First-principles data

| crystal | symmetry | system | theory | remark | result |
|---|---|---|---|---|---|
| monoclinic NbSn2PtS8 | P2/m, monoclinic | 2D form, 2-layer | vdW-DF2 | doubtful | electron work function 6.09 eV |
| hexagonal W2Fe3P | P63/mmc, hexagonal | Fe_P^0, periodic cell with 36 atoms | r2SCAN meta-GGA | - | DOS within ~0.4 eV of EF 0.682 states/eV per atom; spin polarisation of the electronic states near the Fermi level -6.31 %; total spin magnetic moment of the cell 46.61 Bohr magnetons; largest on-site spin moment 2.623 Bohr magnetons |
| monoclinic Au4Cu2Zn3 | C2/m, monoclinic | - | PET-MAD-S 1.6 (machine-learned potential) | without LO-TO splitting | highest phonon wavenumber at q = 0 (without LO–TO splitting) 185 cm⁻¹ |
| rhombohedral In4Te2SeS | R3m, rhombohedral | As_Te (site 1 of 2), 1 out of 8 | DFT-LDA | - | calculated maximum bandgap in the neighbourhood of the Fermi energy 0.269 eV; calculated energy separation between the highest filled and lowest empty states 0.000 eV |
| trigonal TaCr2S6 | P-31m, trigonal | - | HSE06+D3(BJ) | - | calculated energy band gap 0.00 eV |
| CaBSi | P-6m2 | - | r2SCAN meta-GGA | - | DOS within ~0.2 eV of EF 0.310 states/eV per atom; average Fermi velocity 6.318 10⁵ m/s |
| rhombohedral Zr2VAl3 | R-3m, rhombohedral | Zr_V^0, periodic cell with 24 atoms | r2SCAN meta-GGA | - | DOS within ~0.4 eV of EF 0.797 states/eV per atom |
| orthorhombic Zr3CAs | Cmcm, orthorhombic | - | GGA-PBEsol | without LO-TO splitting | highest phonon wavenumber at q = 0 (without LO–TO splitting) 613 cm⁻¹ |
| (100) tetragonal UCuBi2 surface | P4/nmm, tetragonal | thickness t = 4.5 Å | mTASK | not the ground state | magnetic moment per atom 0.75 Bohr magnetons per atom |
| orthorhombic SrPtH4 | Immm, orthorhombic | Ag_Pt, 1 out of 6 | HSE06 hybrid DFT | doubtful: it includes the strain energy of another functional's geometry | substitution energy 4.00 eV |
| MgPd2As | - | (001)-cut slab, ~8 Å thick, indexed on the ordered crystal's axes | HSE12s | - | calculated energy band gap 0.00 eV |
| triclinic Ag2CdSnS2Se2 | P1, triclinic | - | HSE06 hybrid DFT | - | a 5.871 angstrom; b 5.886 angstrom; lattice parameter c 7.378 angstrom; density 5.256 g/cc; average nearest-neighbour interatomic distance 2.503 angstrom; average distance between Cd and its 4 nearest neighbours 2.626 angstrom |
| Sc4Ga2O | I4/mmm | (100) surface, 8.4 Å film | GGA-PBEsol | - | DOS within ~0.2 eV of EF 0.841 states/eV per atom |
| orthorhombic Cd2Zn5HgS2Te6 | Amm2, orthorhombic | - | SevenNet-0 (machine-learned potential) | - | Hill shear modulus 13.01 GPa; modulus of elasticity (Hill average) 35.38 GPa; ω_max(Γ) of the simulation cell 233.6 cm⁻¹; excess enthalpy over a mechanical mixture of Pmm2 CdHg3STe3 and Pmm2 CdZn3STe3 -0.622 meV per atom; Poisson's ratio (Hill) 0.360; aggregate compressional wave velocity VP 3.264 km/s |
| NbCo2Al3 | P4/mmm | neutral Nb-on-Al antisite (8-fold site), 24-atom cell | MVS | - | DOS within ~0.4 eV of EF 0.530 states/eV per atom |
| cubic Cu5Sn | F-43m, cubic | Cd_Sn, 1 out of 4 | LAK | doubtful: it includes the strain energy of another functional's geometry | substitution energy -0.14 eV |
| Au3Ag4Sn2 | C2/m | - | GGA-PBEsol | - | bulk elastic modulus 115 GPa |
| tetragonal CaCu2O2 | I41/amd, tetragonal | Co_Cu, 12.5% Co substitution | GGA-PBEsol | doubtful | calculated maximum bandgap in the neighbourhood of the Fermi energy 0.490 eV |
| (0001) hexagonal Fe3Pt surface | P63/mmc, hexagonal | thickness t = 10.6 Å | PBEsol+DMFT | - | max. long-lived d moment (PM state) 2.674 Bohr magnetons; largest instantaneous d-shell magnetic moment 2.858 Bohr magnetons |
| (110) tetragonal TaPt surface | P4/mmm, tetragonal | thickness t = 17.8 Å | r2SCAN meta-GGA | - | electron work function 4.53 eV |
| orthorhombic TaNb2ReS8 | Imm2, orthorhombic | V_S^0 (site 2 of 4), periodic cell with 24 atoms | rVV10 | - | DOS within ~0.4 eV of EF 0.289 states/eV per atom |
| cubic PtAu7 | Fm-3m, cubic | Au_i^0, periodic cell with 32 atoms | SOGGA11 | - | DOS within ~0.4 eV of EF 0.282 states/eV per atom |
| Sc2PAs | P63/mmc | neutral P vacancy, 32-atom cell, from the pure elements | GGA-PBEsol | - | formation enthalpy 3.50 eV |
| Ca8As5P | I-4 | neutral Ca vacancy (site 1 of 2), 28-atom cell, from the pure elements | MS-PBEl | doubtful: it includes the strain energy of another functional's geometry | formation enthalpy 2.38 eV |